Calculated properties

compound, space group, functional, result
rhombohedral CdHg2ZnTe4, R3m, DFT (PBEsol), "C44 13.81 GPa; Poisson's ratio νH in the Hill approximation 0.340; longitudinal sound velocity vl (polycrystalline) 3.039 km s⁻¹; speed of sound (shear waves, polycrystal) 1.497 km s⁻¹; Debye temperature derived from elastic moduli 156.4 K"
NbW2Mo, Fm-3m, DFT (PBEsol), "C44 107.7 GPa; direction-averaged ωp 7.610 eV; (ρλ)_avg over directions 7.537 10⁻¹⁶ Ω m²; Poisson's ratio νH in the Hill approximation 0.306; longitudinal sound velocity vl (polycrystalline) 5.524 km s⁻¹; speed of sound (shear waves, polycrystal) 2.921 km s⁻¹"
trigonal Al6PAs2Sb3, P3m1, PET-OMat-S (machine-learned potential), "C44 27.09 GPa; Poisson's ratio νH in the Hill approximation 0.268; empirical-model Hv 4.798 GPa; longitudinal sound velocity vl (polycrystalline) 5.184 km s⁻¹; speed of sound (shear waves, polycrystal) 2.920 km s⁻¹; Debye temperature derived from elastic moduli 325.3 K"
rhombohedral MgGa4P4S, R3m, PET-MAD-S 1.6 (machine-learned potential), "C44 31.42 GPa; Poisson's ratio νH in the Hill approximation 0.266; longitudinal sound velocity vl (polycrystalline) 5.896 km s⁻¹; speed of sound (shear waves, polycrystal) 3.331 km s⁻¹; Debye temperature derived from elastic moduli 401.3 K"
rhombohedral LiAsSe2, R3m, DFT (PBEsol), C44 -0.15 GPa
tetragonal CuAu2Zn, I-4m2, MACE-MPA-0 (machine-learned potential), C44 22.34 GPa; Poisson's ratio νH in the Hill approximation 0.444
BaNi3Zn2, P6/mmm, MACE-MPA-0 (machine-learned potential), "C44 32.43 GPa; Poisson's ratio νH in the Hill approximation 0.308; longitudinal sound velocity vl (polycrystalline) 3.922 km s⁻¹; speed of sound (shear waves, polycrystal) 2.066 km s⁻¹; Debye temperature derived from elastic moduli 267.9 K"
tetragonal RbZnAs, P4/nmm, PET-MAD-S 1.6 (machine-learned potential), "C44 13.83 GPa; Poisson's ratio νH in the Hill approximation 0.200; longitudinal sound velocity vl (polycrystalline) 2.994 km s⁻¹; speed of sound (shear waves, polycrystal) 1.834 km s⁻¹; Debye temperature derived from elastic moduli 202.3 K"